Computed values

compound & system & theory & remark & ⁶⁷Zn quadrupolar coupling constant C_Q [MHz] \\
\hline
reduced-density amorphous InGaZnO$_{4}$ (ρ = 5.53 g cm⁻³) & Zn atom (bonded to 4 O; 2.16 Å from the defect) at an O vacancy (charge 0; the missing O was bonded to 1 In, 1 Ga and 1 Zn; nearest metals Zn at 2.2 Å, In at 2.2 Å, Ga at 2.6 Å, Zn at 3.2 Å and Zn at 3.3 Å) & LAK on r²SCAN geometries & such values missed their lab check; a learned potential made the glass; it may ionize in a larger cell & -33.1 \\